DFT results

According to DFT-HSE06, Cl on N's site beside Cl on N's site in free-standing monolayer h-BN has a q at E$_F$ = E$_{VBM}$ + E$_g$/2 of 0.00 e, a highest stable charge state of 0.00 e and a q$_{min}$ (stable charge states) of -1 e.

At the rev-vdW-DF2 level, S on As's site in free-standing monolayer arsenene (buckled honeycomb) shows a q at E$_F$ = E$_{VBM}$ + E$_g$/2 of 0.00 e.

According to rev-vdW-DF2, adjacent substitutional niobium (on the tungsten site) and fluorine (on the sulfur site) in free-standing monolayer 2H-WS$_2$ has a q at E$_F$ = E$_{VBM}$ + E$_g$/2 of 0.00 e.

According to r2SCAN+rVV10, Ta on W's site in free-standing monolayer WSe2 (2H) under 2% biaxial compression has a q at E$_F$ = E$_{VBM}$ + E$_g$/2 of -1 e.

According to rev-vdW-DF2, Se on S's site beside a vacancy of S in the same plane in free-standing monolayer 2H-MoS2 has a q at E$_F$ = E$_{VBM}$ + E$_g$/2 of 0.00 e.